First-principles data

## Mo2N (dimolybdenum nitride) (#136), cell parameters taken from Ti2N
GGA-PBEsol results
ρ0 × λ (∥ c): 6.246 10⁻¹⁶ Ω m²

## Ga2Zn3 (#166), cell parameters taken from Li3Ga2
GGA-PBEsol results
ρ0 × λ (∥ c): 5.506 10⁻¹⁶ Ω m²

## AlCu (#123)
r2SCAN meta-GGA results
ρ0 × λ (∥ c): 7.355 10⁻¹⁶ Ω m²

## rutile ruthenium dioxide
GGA-PBEsol results
ρ0 × λ (∥ c): 10.96 10⁻¹⁶ Ω m²